[DFT-LDA] La2YCu3O6 in C2/m (remark: doubtful): hole mass (harmonic mean over directions) = 1.674 m_e
[r2SCAN meta-GGA] Tl2GeCl5Br in I4mm: hole mass (harmonic mean over directions) = 1.208 m_e, highest zone-centre vibration of the computed cell = 304.0 cm⁻¹